Simulation summary

MoNa2O6Ti [No. 146] / PET-OMAD-S (machine-learned potential) / lowest optical-branch frequency at the BZ center (negative for an imaginary mode) 81.34 cm^-1